{"compound": "the reaction AlH3(N(CH3)3)* → AlH2(N(CH3)3)* + H* on Rh(111) precovered with 6.0 Cl per nm²", "system": "1.01 nm² cell", "method": "RPBE//rev-vdW-DF2", "remark": "the saddle has no imaginary mode on a rigid slab; the saddle is mainly another motion than the bond's breaking", "ETS relative to the gas-phase reactant [eV]": -2.05, "transition-state energy relative to that on the clean surface, both referenced to the gas phase [eV]": 0.73}
{"compound": "reaction Ru(Me-amd)2(CO)2* → Ru(Me-amd)2(CO)* + CO* on Ru(10-15) precovered with 5.9 CO per nm²", "system": "1.69 nm² cell, Me-amd: N,N'-dimethylacetamidinate", "method": "rev-vdW-DF2", "remark": "this method missed its lab check on clean surfaces' barriers; the saddle has no imaginary mode on a rigid slab; any barrier to entering the layer is left out", "ETS relative to the gas-phase reactant [eV]": -4.68}
{"compound": "MoI4* → MoI3* + I* on Mo(110) already carrying 7.1 × 10¹⁴ CH3/cm²", "system": "1.12 nm² cell", "method": "optB88-vdW//rev-vdW-DF2", "remark": "the same calculation in rev-vdW-DF2 missed its lab check on clean surfaces' barriers; the layer rearranges into a higher form than its reference, and a lower one may exist", "ETS relative to the gas-phase reactant [eV]": -0.37}
{"compound": "HCOOH(ads) → CHOH(ads) + O(ads) on Me-amd-precovered (2.5 nm⁻²) Ir(111)", "system": "1.61 nm² cell, Me-amd: N,N'-dimethylacetamidinate", "method": "RPBE//rev-vdW-DF2", "remark": "any barrier to entering the layer is left out", "ETS relative to the gas-phase reactant [eV]": 1.42}
{"compound": "Si3H8* → SiH3SiH2* + SiH3* on Si-terminated CoSi2(111) with 1.8 PF3 nm⁻² preadsorbed", "system": "1.12 nm² cell", "method": "RPBE//rev-vdW-DF2", "ETS relative to the gas-phase reactant [eV]": 1.45, "transition-state energy relative to that on the clean surface, both referenced to the gas phase [eV]": 0.19}
{"compound": "H loss from Si3H8* to give SiH3SiHSiH3* and H* on the Si-terminated (10-12) facet of TaSi2 already carrying 7.9 Br adatoms per nm²", "system": "1.53 nm² cell", "method": "rev-vdW-DF2", "remark": "this method missed its lab check on clean surfaces' barriers; the layer has a lower arrangement that the search missed; the surface itself rearranges; the layer rearranges into a higher form than its reference, and a lower one may exist; may include a further rebuilding of the surface; only an estimate, as no saddle converged", "ETS relative to the gas-phase reactant [eV]": 1.41}
{"compound": "the reaction Ni(dmap)2* → Ni(dmap)* + dmap* on Al/Ni-terminated NiAl(110) precovered with 1.2 dmap per nm²", "system": "1.64 nm² cell, dmap: 1-dimethylamino-2-propoxide", "method": "rev-vdW-DF2", "remark": "this method missed its lab check on clean surfaces' barriers; the layer has a lower arrangement that the search missed; the search may have missed a lower arrangement of the layer; any barrier to entering the layer is left out; DFT didn't follow the whole path", "ETS relative to the gas-phase reactant [eV]": -1.44}